K₂SbOF₅ (space group Cm, No. 8) by r2SCAN+rVV10 => average volume per atom 14.9 A^3/atom
KGaO2 (space group I-42d) by HSE06 hybrid DFT => magnetic moment per atom 0.00 Bohr magnetons per atom
ZnCs₂O₂ (space group I4/mmm, No. 139) by r2SCAN meta-GGA => ΔHf -1.40 eV atom⁻¹
Be₄MgTeSe₄ (space group Cc, No. 9) by r2SCAN+rVV10 => D_calc 4.24 g cm⁻³, energy relative to competing phases 45 meV atom⁻¹, energy of cohesion 3.98 eV atom⁻¹